DFT results

According to HSE06-D3(BJ)//r2SCAN+rVV10, a neutral Ga atom on Al's site in clean (11-20) surface of AlN (calculated in a cell of 1.07 square nanometers) (remark: r2SCAN+rVV10 missed its lab check) has a segregation energy from the fifth atomic layer to the top atomic layer (negative if favourable) of -0.31 eV, a segregation energy from the fifth atomic layer to the second atomic layer (negative if favourable) of 0.04 eV, a segregation energy from the fifth atomic layer to the third atomic layer (negative if favourable) of -0.03 eV and a segregation energy from the fifth atomic layer to the fourth atomic layer (negative if favourable) of 0.01 eV.
At the r2SCAN-D4//ωB97X-D3(BJ) level, e + CdO → Cd+ + O- + e (ion-pair production, gas phase) (remark: not checked against measurements; the neutral has a lower form) shows a minimum energy thermochemically required for the reaction at 0 K of 8.45 eV.
According to rev-vdW-DF2//r2SCAN+rVV10, the reaction Hf(hfac)* + F* + Hhfac(g) → Hf(hfac)2* + HF(g) at a top Hf atom (originally bonded to 5 F and 1 O) on amorphous HfO2 surface with an F coverage of 6.7 nm⁻² (simulation cell with a 1.19 nm² cross-section parallel to the surface) (remark: not checked against measurements; a state may be metastable; crowded by its periodic images; one patch of a glass that a learned potential made; the surface is metastable, as it has a lower form) has a reaction energy of the ligand's uptake of -0.04 eV.
At the DFT-r2SCAN level, the Σ3(774)/(558)[1-10] asymmetric tilt boundary of body-centered cubic tungsten shows a radius of the largest empty sphere, measured to the nearest atom center of 2.17 Å.
At the r2SCAN+rVV10 level, the reaction B-C + H2O → B-OH + H-C of one molecule with one B-C bond in amorphous SiBCN with 8% H (modelled as Si28B24N54C8H10) (at one 1.59 Å bond picked for a low transition state, with the attacked B bonded to 2 N and 1 C, and the leaving C to 3 B and 1 Si at angles of 99°, 116° and 126° to the bond, in the product) (remark: the glass is a bond-switching model) shows a r(B_attacked–C_leaving) of 2.81 Å, an interatomic distance from the attacked B center to the O of the reacting molecule of 1.39 Å, an O(molecule)–H(transferred) distance of 1.92 Å and a d(C_leaving–H_transferred) of 1.07 Å.
At the DFT-HSE06 level, V_Pt defect in a suspended 1T-PtSe2 monolayer (remark: such values missed their lab check) shows a (1-/0) CTL above the VBM of 1.68 eV, a (1-/0) CTL below the CBM of 0.30 eV and a vacuum-referenced (0/-1) charge transition level of -4.45 eV.
According to scalar-relativistic r2SCAN, a pair of neutral Mg and Se atoms in vacuum (lowest-lying electronic state obtained) has a highest occupied one-electron energy level at an internuclear separation of 1.8 Å of -5.57 eV, a highest occupied one-electron energy level at an internuclear separation of 2 Å of -5.22 eV and a highest occupied one-electron energy level at an internuclear separation of 2.2 Å of -4.98 eV.
At the PBEsol + non-self-consistent spin-orbit coupling on rescaled r2SCAN geometries level, a free-standing [110] nanowire (d = 0.95 nm) of tetragonal MoSi2 (molybdenum disilicide) [I4/mmm] (24 atoms/cell, cell formula Mo8Si16) (remark: partly reconstructed from the ideal cut; functionals differ widely on its moments) shows a Fermi-level DOS per atom of 0.786 states/(eV atom).
According to scalar-relativistic LDA, a pair of neutral I and Xe atoms in vacuum (lowest-energy state found, classical scattering from the repulsive branch, as a function of c.m. collision energy) (remark: not checked against measurements) has a momentum-transfer cross section at 100 eV of 6.52 Å², a momentum-transfer cross section at 300 eV of 4.00 Å², a momentum-transfer cross section at 1000 eV of 2.18 Å² and a momentum-transfer cross section at 3000 eV of 1.15 Å².
At the rev-vdW-DF2 level, the CH3CH(O)CH2NC* → CH2CH(O)CH2NC* + H* step on the Ni-terminated δ-Ni2Si(100) slab (axes b < a < c) (remark: not checked against measurements) shows a reaction energy relative to isolated adsorbed species, without coadsorbate interactions of 0.62 eV.
According to LAK on r2SCAN geometries, an O atom (bonded to 1 In, 1 Ga and 1 Zn; 3.93 Å from the defect) at an O vacancy (charge +2; the missing O was bonded to 4 In; nearest metals In at 1.7 Å, In at 2.1 Å, In at 2.3 Å, In at 2.5 Å and Zn at 3.2 Å) in amorphous InGaZnO_x (In/Ga/Zn molar ratio 5/1/6) (remark: such values missed their lab check; a learned potential made the glass; includes a lasting rearrangement of the glass) has an electric quadrupole coupling constant C_Q of the O-17 nucleus of 3.94 MHz.
At the DFT (LDA) level, Ca/Hf co-substituted wurtzite AlN with cation-site fractions of 16.7% Ca and 16.7% Hf ((0001) film, biaxial strain ε = -3%, one quasi-random cation arrangement in an Al32Ca8Hf8N48 cell) (remark: not checked against measurements) shows an ε11^S (static, ⊥ c) of 10.09 and a κ33 (static, fixed strain) of 11.68.
According to DFT-HSE06, a Si atom (bonded to 1 O at 1.63 Å and 2 Si at 2.32 to 2.33 Å; 0.0 Å from the defect's centre; 0.8 Å into the Si0.75Ge0.25 from the interface) at a Si dangling bond (backed by two Si and one O) (charge 0; spin moment 1 μB; 0.8 Å into the Si0.75Ge0.25 from the interface) in a stack of SiO2 on Si0.75Ge0.25(001) strained to Si (remark: one small model of the interface; the alloy is an ordered stand-in) has a q_Si (IAO, ground state) of 0.55 e.
According to HISS, N on Ge's site next to Si on Ge's site in diamond-cubic Ge [Fd-3m] (net spin 0 μB at charge +1 and 1 μB at charge 0) has a generalised configuration coordinate offset ΔQ between the +1 and 0 charge states of 6.48 amu^½ Å and a largest shift in atomic position between the relaxed +1 and 0 charge states of 0.59 Å.
According to DFT-PBEsol, the Σ43 (335)[1-10] symmetric tilt grain boundary in fluorite CoSi2 (remark: not checked against measurements; may include another fault beside the boundary; a lower structure may exist; may depend on the cell's size) has a work of separation into two free surfaces of 3.12 J m-2.
At the transition-state theory on optB88-vdW//r2SCAN+rVV10 level, the reaction Mo(cht)(CO)3 → Mo(cht)(CO)2* + CO* (Mo(cht)(CO)3 = tricarbonyl(cycloheptatriene)molybdenum) on pristine TiN(100) (1.16 nm² supercell, gas pressure 10 Pa) (remark: r2SCAN+rVV10 missed its lab check on sticking probabilities; the adsorbed molecule has a nearly broken bond; the product can fall back, so it assumes a further step that takes 1 s) shows a base-10 logarithm of the per-site net rate in s⁻¹ at 150 °C, assuming no competing reactions of -2.4, a base-10 logarithm of the per-site net rate in s⁻¹ at 250 °C, assuming no competing reactions of 0.4, a base-10 logarithm of the per-site net rate in s⁻¹ at 350 °C, assuming no competing reactions of 2.1 and a base-10 logarithm of the per-site net rate in s⁻¹ at 450 °C, assuming no competing reactions of 1.2.
At the scalar-relativistic r2SCAN level, a pair of neutral Ne and P atoms in vacuum (zero of energy at infinitely separated atoms, lowest electronic state obtained) (remark: not checked against measurements) shows an interatomic potential at 1.4 Å of 6.803 eV, an interatomic potential at 1.5 Å of 5.132 eV, an interatomic potential at 1.6 Å of 4.043 eV, an interatomic potential at 1.8 Å of 2.801 eV, an interatomic potential at 2 Å of 1.548 eV and an interatomic potential at 2.2 Å of 0.825 eV.
According to HISS, host O atom near the interface of a-HfO2 on a-In3GaZn2O8 (1.7 Å into the amorphous In3GaZn2O8 from interface 1, total charge +1, reaction: O-H → H on another O, sought towards the channel's middle) (remark: one path at one site in one model; the products have a lower arrangement; not checked against measurements) has an activation energy for the reverse reaction, Ea,r of 0.53 eV and an energy change of the reaction (products minus reactants) of 0.26 eV.
According to HSE06-D3(BJ)//r2SCAN+rVV10, the reaction Mo(NtBu)2(NMe2)* + H2 → MoH(NtBu)2* + HNMe2 on amorphous Si3N4 with 4.3 NH2 and 4.3 NH per nm², carrying the product of N-H* + Mo(NtBu)2(NMe2)2 → N-Mo(NtBu)2(NMe2)* + HNMe2 (cell footprint 2.33 nm²) (remark: not checked against measurements; its edge-sharing tetrahedra may be unusually reactive; one patch of a glass that a learned potential made; the reference surface relaxed to a lower form; the slab has a lower form) has a ΔETS (vs. separated reactants) of 1.27 eV, a final-state energy with products adsorbed, relative to reactants at infinite separation of 0.09 eV, a ΔE, separated reactants → separated products of 0.65 eV and an energy of desorption of the volatile product of 0.56 eV.
According to r2SCAN+rVV10, the reaction Si-O + HF → Si-F + H-O of one molecule with one Si-O bond in Si30B8O72 model of borosilicate glass with four B for every 15 Si (pre-reaction complex at one 1.63 Å bond chosen for a low-energy transition state, attacked Si bonded to 4 O, leaving O bonded to 2 Si, Si–O–Si angle 133°) (remark: the glass is a bond-switching model) has a Bader charge on Si at the site of attack of 3.27 e, a q_Bader(leaving O) of -1.62 e, an AIM charge on the fluorine atom from the reactant molecule of -0.80 e and a Bader effective charge of the H atom that undergoes transfer of 0.76 e.
At the HSE06 on r2SCAN geometries level, a Ga atom (bonded to 4 O; 3.81 Å from the defect) at interstitial H (charge +1; as a hydroxyl; nearest metals Ga at 2.4 Å, In at 2.7 Å, In at 2.7 Å, Ga at 3.0 Å and Zn at 3.3 Å) in amorphous InGaZnO_x (In/Ga/Zn molar ratio 1/3/2) (remark: such values missed their lab check; a learned potential made the glass) shows a ⁷¹Ga quadrupole coupling constant (C_Q) of 12.0 MHz.
According to r2SCAN+rVV10 on rescaled rev-vdW-DF2 geometries, Si in place of one Ti atom 1.1 Å below the Si/Ti-terminated Ti5Si3(0001) surface (remark: the same calculation in rev-vdW-DF2 missed its lab check on pure metals; the slab may have a lower magnetic state) has a Si-for-Ti substitution energy vs. solid silicon and titanium of 1.95 eV and an E_seg (vs. equivalent site 3.8 Å deep, negative when this site is preferred) of 0.13 eV.
According to ωB97M-V//ωB97X-D3(BJ), homolytic cleavage of the Re–H bond in gaseous ReH (remark: not checked against measurements) has a ΔE_diss(0 K) of 2.10 eV.
At the ωB97X-D3(BJ) level, gaseous TeI2⁻ (doublet, anion of: tellurium diiodide) shows a central atom–ligand distance d(Te–I) of 2.855 Å and an I-Te-I bond angle of 151 degrees.
According to r2SCAN ΔSCF, a nearest-neighbor Cl_O–N_O pair in sapphire (alumina) (charge 0, atom: Cl with 4 Al at 2.10 to 2.28 Å, 1 N at 2.67 Å and 5 O at 2.69 to 2.73 Å, part of the defect) (remark: such values missed their lab check, which had only other elements) has a Cl 2p BE shift referenced to the chlorine-on-oxygen defect with charge +1 of -0.70 eV, a Cl 2p BE shift due to initial-state effects, relative to the Cl-on-O defect at q = +1 of -0.67 eV and a final-state component of the Cl 2p CLS (vs. Cl_O with q = +1) of -0.03 eV.
At the rev-vdW-DF2 level, NH2NH on Mo(111) (remark: this method missed its lab check) shows an E_f (vs. NH3(g), H2(g)) of -0.17 eV.
At the DFT-HSE06 level, substitutional Si on the In site in freestanding InSe monolayer shows a favoured charge state q for EF in the middle of the gap of 1 e, a highest thermodynamically stable charge state of 1 e and a minimum stable defect charge q_min of 0.00 e.
At the DFT-HSE06 level, the wurtzite polymorph of Al0.75Sc0.25N with As substituting for 8.33 of every 100 anions (no applied stress, one SQS realization with cell contents Al36Sc12N44As4) shows an ε11^S (static, ⊥ c) of 10.23 and a κ33 (static, fixed strain) of 14.35.
At the r2SCAN+rVV10 level, a wurtzite-type Al0.75Sc0.25N(0001) capacitor with Si-terminated CoSi2(111) electrodes at zero bias (8 cation planes thick, ordered alloy with zigzag chains of the rarer cation, fluorite-type CoSi2 strained to fit the film, abrupt single-domain model, at the interface that the polarization points away from) (remark: not checked against measurements; an electrode reconstructed) shows an interfacial Al–Si contact density (Al in the film, Si in the electrode) of 5.6 per nm², a minimum Al(film)–Si(electrode) interatomic distance d_min of 2.71 Å, an average Al–Si contact length (Al in the film, Si in the electrode) of 2.73 Å, an interfacial Sc–Si contact density (Sc in the film, Si in the electrode) of 2.8 per nm², a minimum Sc(film)–Si(electrode) interatomic distance d_min of 2.72 Å and an average Sc–Si contact length (Sc in the film, Si in the electrode) of 2.72 Å.
According to r2SCAN+rVV10, the reaction HfCl4 → HfCl3* + Cl* at a full inhibitor layer of aniline (bound by aniline → aniline*; 1.8 per nm²) on bare Pt(111) (1.67 nm² cell) (remark: not checked against measurements; the top may be a constrained point on the way into the layer) has a ΔETS (vs. separated reactants) of -1.03 eV and a transition-state energy difference between the inhibited and uninhibited surfaces (inhibited − uninhibited, each at its best site) of 0.66 eV.
At the r2SCAN+rVV10 level, interstitial As in α-SnO [P4/nmm] shows a nearest-neighbor As-Sn distance (charge state 0) of 2.41 Å and a nearest-neighbor As-Sn distance (charge state -1) of 2.39 Å.
At the rev-vdW-DF2 level, Al(C2H5)Cl(a) → AlCl(a) + C2H5(a), Al3Sc(111), Al/Sc termination shows an Al-C bond length in the transition state (breaking bond) of 2.60 Å, a ν_imag of the transition state (magnitude, slab frozen) of 134 1/cm, a net Bader charge of the adsorbate at the transition state of -1.05 e and a ZPVE correction to the forward barrier height of -0.04 eV.